According to DFT-PBE, In2Ga (No. 225) has a volume of 27 Å³ per atom.